DFT results

interface of lanthanum indate with strontium zirconate, coherently strained to (001)-oriented LaInO$_3$ | a dielectric-dependent hybrid+SOC | valence-band edge of LaInO$_3$ above that of SrZrO$_3$: 0.645 eV | computed energy gap of LaInO$_3$: 4.780 eV | computed energy gap of SrZrO$_3$: 5.917 eV